Calculated properties

With DFT-r2SCAN, we obtain for rhombohedral InGaZnO4 (IGZO) in R3m (ε_biax = +2% in the (0001) plane) a volume per atom of 11.9 A^3/atom. With DFT-PBEsol, we obtain for trigonal CaMn2Sb2 in P-3m1 a volume per atom of 24.2 A^3/atom. With optB88-vdW, we obtain for monoclinic Au3Ag4In5 in Cm (ε_biax = -0.75% in the (010) plane) a volume per atom of 20.9 A^3/atom. With r2SCAN+rVV10, we obtain for monoclinic SeS2 (selenium disulfide) in C2 (ε_biax = +1% in the (010) plane) a volume per atom of 25.6 A^3/atom.